## fluorite-type PtGa2(110) surface [Fm-3m, cubic], 6.3 Å thick film
DFT-PBEsol results
work function Φ: 4.66 eV

## ordered W0.75Mo0.25 [Cmmm, orthorhombic]
DFT (LDA) results
lattice parameter a: 3.136 angstrom
b lattice parameter: 4.446 angstrom
lattice constant c: 8.849 angstrom
calculated density: 17.43 g/cm³
mean distance to the closest neighbouring atom: 2.709 angstrom
shortest nearest-neighbor distance: 2.706 angstrom

## In4GaTe5 [C2/m], (100) surface, 18.6 Å film
DFT-PBEsol results
mean density of states in a window of roughly ±0.2 eV centred on EF: 0.423 states/eV per atom

## Sc2InN3(100) surface [C2/m, monoclinic], 9.6 Å thick film
DFT-PBEsol results
E_vac − E_VBM: 4.12 eV